Simulation summary

Calculations on orthorhombic PbAl7Ir4Ta4 (Fmm2, No. 42) (dopants close together) with r²SCAN yield a closest separation of the Pb atom pair of 3.106 angstrom.

With r²SCAN, we obtain for triclinic PbAl11Ru2 (P1, No. 1) (well-separated dopants) a closest separation of the Pb atom pair of 3.709 angstrom.

With r²SCAN, we obtain for triclinic Pb2Ga19N9P12 (P1, No. 1) (well-separated dopants) a closest separation of the Pb atom pair of 6.489 angstrom.